{"formula": "amorphous SiO2 with 4.1 OH per nm²", "case": "etch step (*O)3Si(OH) + H3PO4(g) → (*O)2Si(OH)(OPO(OH)2) + *OH (H3PO4 breaking the Si-O back bond), at the Si that starts bonded to O at 1.59, O at 1.62, O at 1.64 and O at 1.65 Å, whose 1.65 Å bond breaks, 1.45 nm² cell", "xc": "r2SCAN+rVV10", "remark": "one patch of a glass that a learned potential made; one site of one small amorphous model; the surface is metastable, as it has a lower form; so low a frequency is only rough", "ν_imag(TS) (lower bound) [cm-1]": 95}